TiPtGe in P-6m2 / GGA-PBEsol / mean atomic volume 15.1 Å^3/atom
Cd6SSe4Te in No. 156 / PET-MAD-S 1.6 (machine-learned potential) / mean atomic volume 29.2 Å^3/atom